DFT results

| Compound | Space group | Case | Functional | Remark | Electron effective mass [m_e] |
|---|---|---|---|---|---|
| Li2TiWF12 | R-3m, No. 166 | - | LDA | doubtful | 6.83 |
| LiAlH4 | I41/a | +2% uniaxial strain along [001], other dimensions held | PBEsol | - | 0.49 |